Computed values

Q: What does r2SCAN molecular dynamics give for one impact of a neutral 25 eV Ar atom on hydroxylated monoclinic HfO2(001), with 7.6 bridging OH per nm², after adding 7.6 HF per nm² (incident along the surface normal, on a trajectory passing 1.80 Å from the H atom 0.1 Å above the top and 0.96 Å from the F atom 0.9 Å below the top, substrate at 0 K, at the moment of maximum force on the projectile) (remark: the total energy wasn't well conserved; one trajectory, not a mean)?
A: The projectile KE is 13.45 eV.

Q: What does HSE06 on r2SCAN geometries give for an O atom (bonded to 1 In, 1 Ga and 1 Zn; 3.26 Å from the defect) at an O vacancy holding two H (charge +2; as one H on metal and a hydroxyl; the missing O was bonded to 1 In, 1 Ga and 1 Zn; nearest metals Ga at 2.1 Å, Zn at 2.2 Å, In at 2.7 Å, Ga at 2.8 Å and Zn at 3.1 Å) in amorphous In-Ga-Zn-O (In:Ga:Zn = 1:4:1) (remark: such values missed their lab check; a learned potential made the glass)?
A: The electric quadrupole coupling constant C_Q of the O-17 nucleus is 5.24 MHz.

Task: estimate the ωB97M-V//ωB97X-D3(BJ) result for the gas-phase dissociation ScCl2(NEt2)⁺ → ScCl(NEt2)⁺ + Cl (remark: not checked against measurements).
Answer: dissociation energy D_0 3.22 eV

Task: estimate the PBEsol result for the cobalt impurity atom on the (111) facet of Pt [Fm3̄m, no. 225] (Co substituting for an edge Pt atom of the close-packed B-type step (triangular microfacet) on unreconstructed vicinal (332), terrace width 12.8 Å, one Co per 8.3 Å of step) (remark: converged only to about 0.04 eV).
Answer: ΔΦ relative to the clean surface 0.01 eV